Computed values

## 1T-hafnium disulphide
r²SCAN+rVV10 results
calculated smallest direct gap: 2.215 eV

## MgCd2ZnTe4 [#156]
DFT (LDA) results
electron effective mass: 0.10 electron masses

## AgAuS [#63]
DFT-PBEsol results
remark: doubtful: the gap is so narrow that the bands may be inverted
hole mass (harmonic mean over directions): 0.085 m_e

## YIn2N3 [#164]
r²SCAN+rVV10 results
bulk modulus: 181 GPa